Al<sub>8</sub>Cr<sub>4</sub>Y in I4/mmm was studied in r2SCAN, where its maximum integrated spin magnetization within an atomic sphere equals 2.89 Bohr magnetons and its energy of the most stable non-altermagnetic spin configuration with respect to the most stable altermagnetic one equals -208 meV per magnetic atom.
Within r2SCAN, GaMn<sub>4</sub>V in C2/m is found to have a maximum integrated spin magnetization within an atomic sphere of 3.63 Bohr magnetons.
Al<sub>2</sub>I<sub>8</sub>Mn in C2/m was studied in r2SCAN+U+rVV10, where its maximum integrated spin magnetization within an atomic sphere equals 4.62 Bohr magnetons.
iron trialuminide (FeAl<sub>3</sub>) in Cmcm was studied in r2SCAN, where its maximum integrated spin magnetization within an atomic sphere equals 1.34 Bohr magnetons.
AlGa<sub>5</sub>Mn<sub>6</sub> in Cmmm was studied in r2SCAN, where its maximum integrated spin magnetization within an atomic sphere equals 3.41 Bohr magnetons and its energy of the most stable non-altermagnetic spin configuration with respect to the most stable altermagnetic one equals -216 meV per magnetic atom.
Within r2SCAN, Eu<sub>2</sub>O<sub>8</sub>SV in I-4m2 is found to have a maximum integrated spin magnetization within an atomic sphere of 6.40 Bohr magnetons.
FePd2F8 in C2/m was studied in r2SCAN+U, where its maximum integrated spin magnetization within an atomic sphere equals 4.05 Bohr magnetons.
Within r2SCAN, Gd2ZrO5 in Cmcm is found to have a maximum integrated spin magnetization within an atomic sphere of 6.83 Bohr magnetons and an energy of the most stable non-altermagnetic spin configuration with respect to the most stable altermagnetic one of -3.6 meV per magnetic atom.
Within r2SCAN, MnZnSb in P21/m is found to have a maximum integrated spin magnetization within an atomic sphere of 3.66 Bohr magnetons.
Ir<sub>6</sub>NiRh in P4/mmm was studied in r2SCAN, where its maximum integrated spin magnetization within an atomic sphere equals 0.87 Bohr magnetons.
CrF<sub>6</sub>GeMn in Cc was studied in r2SCAN+U, where its maximum integrated spin magnetization within an atomic sphere equals 4.14 Bohr magnetons, its average spin splitting within 1 eV below the valence band maximum equals 0.012 eV, its mean spin splitting ⟨ΔE<sub>s</sub>⟩ of the empty bands (lowest 1 eV) equals 0.068 eV and its energy of the most stable non-altermagnetic spin configuration with respect to the most stable altermagnetic one equals -0.1 meV per magnetic atom.
Within r2SCAN, CoIr<sub>12</sub>Ru<sub>3</sub> in P4/mmm is found to have a maximum integrated spin magnetization within an atomic sphere of 2.03 Bohr magnetons.
Sc5Ge2 in C2/c was studied in r2SCAN, where its maximum integrated spin magnetization within an atomic sphere equals 0.30 Bohr magnetons.
F<sub>6</sub>GePd in R-3 was studied in r2SCAN, where its maximum integrated spin magnetization within an atomic sphere equals 1.47 Bohr magnetons.
Within r2SCAN, TiV<sub>5</sub> in C2/m is found to have a maximum integrated spin magnetization within an atomic sphere of 1.57 Bohr magnetons.
MgMnSb in P4/nmm was studied in r2SCAN, where its maximum integrated spin magnetization within an atomic sphere equals 3.73 Bohr magnetons.
O<sub>12</sub>Te<sub>4</sub>V in P1 was studied in r2SCAN, where its maximum integrated spin magnetization within an atomic sphere equals 0.70 Bohr magnetons.
Fe<sub>2</sub>I<sub>8</sub>Rb in C2/m was studied in r2SCAN+U+rVV10, where its maximum integrated spin magnetization within an atomic sphere equals 3.76 Bohr magnetons.
Within r2SCAN, Mn3Pd2Au in P4/mmm is found to have a maximum integrated spin magnetization within an atomic sphere of 4.15 Bohr magnetons.
FeMn<sub>2</sub>O<sub>24</sub>P<sub>6</sub>V<sub>3</sub> in P1 was studied in r2SCAN+U, where its maximum integrated spin magnetization within an atomic sphere equals 4.32 Bohr magnetons.
Within r2SCAN, Co<sub>2</sub>Ga<sub>4</sub>NiY in R-3m is found to have a maximum integrated spin magnetization within an atomic sphere of 1.26 Bohr magnetons.
CrGe<sub>3</sub>Pt<sub>4</sub>Y<sub>2</sub> in P-4m2 was studied in r2SCAN, where its maximum integrated spin magnetization within an atomic sphere equals 3.14 Bohr magnetons.
Within r2SCAN, Am<sub>2</sub>O<sub>6</sub>TaY in P2<sub>1</sub>/c is found to have a maximum integrated spin magnetization within an atomic sphere of 6.10 Bohr magnetons and an energy of the most stable non-altermagnetic spin configuration with respect to the most stable altermagnetic one of -13 meV per magnetic atom.
potassium trichloronickelate(II) (KNiCl<sub>3</sub>) in P6<sub>3</sub>/mmc was studied in r2SCAN+U, where its maximum integrated spin magnetization within an atomic sphere equals 1.67 Bohr magnetons and its energy of the most stable non-altermagnetic spin configuration with respect to the most stable altermagnetic one equals -1.6 meV per magnetic atom.